{"compound": "gaseous Ta(NtBu)Br2", "system": "name: dibromo(tert-butylimido)tantalum", "method": "ωB97M-V//ωB97X-D3(BJ)", "positive-ion energy change on relaxing from the neutral's geometry [eV]": -0.39}
{"compound": "gaseous InMe(OMe)", "system": "name: methoxo(methyl)indium", "method": "ωB97M-V//ωB97X-D3(BJ)", "positive-ion energy change on relaxing from the neutral's geometry [eV]": -1.05, "energy change of the anion on relaxation from the neutral geometry [eV]": -0.32}